First-principles data

According to r2SCAN ΔSCF on r2SCAN+rVV10 geometries, a surface Mg atom (bonded to 5 O, and to Cl of the adsorbate; 0.1 Å above the adsorbate-free surface's top heavy atom) beside intact adsorbed AlMe2Cl on clean MgO(100) surface (coverage 0.71 per nm²) (remark: its lab check passed, but had no case like this; its calibration, in a metal, may not carry over) has a Mg 2p3/2 binding energy (referenced to the vacuum level of the adsorbate-free surface, calibrated to one measured line) of 53.78 eV.